Computed values

T′-La2CuO4 [I4/mmm], uniaxial strain ∥ [100]: +1% by DFT-PBEsol (remark: doubtful) => density of states within about 0.2 eV of the Fermi energy 0.137 states/eV per atom
GdScO3 [Pnma], uniaxial strain ∥ [010]: -0.8% by DFT-r2SCAN => hole conductivity effective mass (directional harmonic mean) 1.007 m0, largest atomic spin magnetic moment 6.754 μB